Calculated properties

We ran PBE0@PBE on a neutral O vacancy (site 2 of 6) in Zr3HfO8 (Pmm2) (24-atom cell) and found that its theoretical widest gap near the Fermi level is 3.613 eV and its theoretical gap between filled and empty levels is 2.571 eV.

When rhombohedral SrI2 (strontium iodide) (R-3m) is calculated with r2SCAN+D3(BJ), the theoretical widest gap near the Fermi level is 4.157 eV and the theoretical gap between filled and empty levels is 4.157 eV.

When the neutral Vac(As) defect (site 1 of 6) in monoclinic InGaAl4As6 (indium gallium aluminum arsenide) (Cm) (supercell of 36 atoms) is calculated with DFT-LDA (remark: doubtful: the moment doesn't fit the electron count, so bands are partly filled on this k-mesh), the theoretical widest gap near the Fermi level is 0.544 eV and the theoretical gap between filled and empty levels is 0.000 eV.

We ran DFT (PBEsol) on the neutral Sb(Al) defect (next to 2 P and 2 Sb) in orthorhombic ordered AlP0.2Sb0.8 (Imm2) (supercell of 70 atoms) and found that its theoretical widest gap near the Fermi level is 0.730 eV and its theoretical gap between filled and empty levels is 0.730 eV.